formula, space group, theory, remark, result
Ta₃Ir, No. 223, PBE, -, volume 17.2 Å³/atom
ScMg5Au4, Pmn21, r2SCAN, -, calculated band gap 0.00 eV
As₂PoTe₂, No. 12, r2SCAN+rVV10, -, energy of formation 0.02 eV/atom
Ta₃Ni, No. 223, PBE, -, density 15.09 g/cm³; energy above competing phases 100 meV/atom; cohesive energy 7.37 eV/atom; states at Fermi level 0.86 per eV per atom
Ti5Sb3Se, P63/mcm, r2SCAN, -, energy of formation -0.66 eV/atom
Mn₃FeH, No. 123, r2SCAN, -, density 6.55 g/cm³; cohesive energy 3.31 eV/atom; states at Fermi level 0.512 per eV per atom
Sb4TeSe2, R-3m, r2SCAN+D4, -, energy of formation -0.13 eV/atom
La₂Pt₃, No. 127, r2SCAN, -, energy of formation -1.13 eV/atom
K2PbCl6, P21/c, HSEsol, -, calculated band gap 3.03 eV
LiFeS2, P1, r2SCAN, the magnetic order is undecided, largest atomic moment 3.54 μB; magnetisation 0.15 T; lead of parallel spins over the best other order -395 meV per magnetic atom
Pd₇Pt₂Pb, No. 65, PBE, -, volume 16.1 Å³/atom
GaRuO₄, No. 65, r2SCAN, -, net moment 0.00 μB/atom